First-principles data

When the Na2CrF4(010) surface (space group P21/c, no. 14) (14.0 Å thick film) is calculated with r2SCAN+rVV10, the net magnetization is 0.57 Bohr magnetons per atom.
When a film, in (001) orientation, of RaCrS2 (thickness t ≈ 9 Å (ordered-cell indices), O substitution at the outermost S sites) is calculated with HSEsol, the net magnetization is 1.00 Bohr magnetons per atom.
When the (010) surface of EuH2 (space group Pnma) (7.3 Å film) is calculated with r²SCAN, the net magnetization is 2.33 Bohr magnetons per atom.
When ErTl (space group Pm-3m) is calculated with PBEsol+SOC, the net magnetization is 1.13 Bohr magnetons per atom.
We ran r²SCAN on the (110) surface of CrMnCoSi (space group F-43m) (5.9 Å film) and found that its net magnetization is 2.01 Bohr magnetons per atom.
When a (110) film of MnFe2PdNi2 (about 7 Å thick, with Re for the outermost Mn) is calculated with PBEsol, the net magnetization is 1.20 Bohr magnetons per atom.
We ran PBEsol on DyPtSb (space group F-43m) and found that its net magnetization is 1.63 Bohr magnetons per atom.
We ran PBEsol on Mn3FeB4 (space group Pm, no. 6) and found that its net magnetization is 0.85 Bohr magnetons per atom.
When a film, in (10-10) orientation, of Zr6AlAs2 (thickness t ≈ 13 Å (ordered-cell indices), Ti substitution at the outermost Zr sites) is calculated with r²SCAN, the net magnetization is 0.21 Bohr magnetons per atom.
When a two-dimensional crystal of HfCrS2Te2 (space group P2/m, no. 10) (1 layer thick) is calculated with HSE06, the net magnetization is 0.44 Bohr magnetons per atom.
When RhCo5Ni (space group Cm, no. 8) is calculated with PBEsol, the net magnetization is 1.35 Bohr magnetons per atom.
We ran r²SCAN on the (110) surface of Ca2RuRhO6 (space group C2/m) (5.9 Å film) and found that its net magnetization is 0.21 Bohr magnetons per atom.
When Eu2Zn4SiGe3 (space group Amm2, no. 38) is calculated with r²SCAN, the net magnetization is 1.39 Bohr magnetons per atom.
We ran HSE06 on the CoPt(100) surface (space group P4/nmm, no. 129) (10.7 Å thick film) (remark: doubtful: the cells may be in different spin or electronic states, so their differences needn't come from the stated change) and found that its net magnetization is 1.27 Bohr magnetons per atom.
When the Ir3Co2(10-11) surface (space group R-3m, no. 166) (9.2 Å thick film) is calculated with LDA, the net magnetization is 0.64 Bohr magnetons per atom.
We ran MS0 on LaUW2B8 (space group Amm2) and found that its net magnetization is 0.04 Bohr magnetons per atom.
When the (001) surface of PuSb (space group Fm-3m) (9.2 Å film) is calculated with PBEsol+SOC, the net magnetization is 2.34 Bohr magnetons per atom.
When U2OsAl3 (space group P63/mmc) is calculated with mBEEF, the net magnetization is 0.92 Bohr magnetons per atom.
We ran HISS on the IrCo2(11-20) surface (space group P-6m2, no. 187) (3.9 Å thick film) (remark: not the ground state; doubtful: the run may have ended in a false, metastable or unconverged electronic or spin state) and found that its net magnetization is 1.49 Bohr magnetons per atom.
When the lambda-manganese(IV) oxide(001) surface (4.0 Å thick film) is calculated with r²SCAN (remark: not the ground state), the net magnetization is 1.00 Bohr magnetons per atom.
We ran r²SCAN on HfTaMn2 (space group P4/mmm, no. 123) and found that its net magnetization is 0.13 Bohr magnetons per atom.
When a (110) film of FePd2Zn (about 8 Å thick, with Ag for the outermost Zn) is calculated with vdW-DF-cx, the net magnetization is 0.86 Bohr magnetons per atom.
When Rb2VSe5 (space group C2) is calculated with HISS (remark: not the ground state), the net magnetization is 0.12 Bohr magnetons per atom.
We ran r²SCAN on the FrRuF6(11-20) surface (space group R-3m, no. 166) (12.2 Å thick film) and found that its net magnetization is 0.38 Bohr magnetons per atom.